Calculations on K2In2As3 (P21/c) with r²SCAN+rVV10 yield a centroid of the occupied As 4s PDOS (E_VBM = 0) of -9.83 eV, a 4p orbital population per As atom (occupied states) of 3.9 and a centroid of the occupied As 4p PDOS (E_VBM = 0) of -1.82 eV. With r²SCAN+U, we obtain for Rb2CrCl2F4 (I4/mmm, No. 139) a calculated smallest valence-to-conduction band separation at the same k-point of 1.20 eV. With DFT (r2SCAN), we obtain for Ag2Au4Zn (Cmmm) an Ag 4d PDOS at EF (states/eV/Ag atom) of 0.036, an Au 5d PDOS at EF (states/eV/Au atom) of 0.078 and a Zn 3d PDOS at EF (states/eV/Zn atom) of 0.006. With r²SCAN+rVV10, we obtain for K2HoYSe4 (P2/m) (remark: 4f levels left out) an E_hull of 0.0 meV per atom and a calculated density of 4.75 g/cm3. With r²SCAN+U, we obtain for Cs5Ce2Cl12 (cesium cerium chloride) (C2/m, No. 12) an occupied Cl 3p band center relative to the Fermi level of -1.97 eV. Calculations on Ca4Ni3Bi8 (P-4m2) with r²SCAN+rVV10 yield a mean atomic volume of 26.3 Å3/atom. With DFT (r2SCAN), we obtain for CaCd2NpO6 (calcium cadmium neptunium oxide) (R3, No. 146) a Np-site μ_spin magnitude (incl. SOC) of 0.96 μB and a spin contribution to the total magnetic moment with SOC of 0.95 μB per formula unit. Calculations on Cs2KSc3F12 (cesium potassium scandium fluoride) (R-3m, No. 166) with DFT (r2SCAN) yield a mean atomic volume of 18.4 Å3/atom.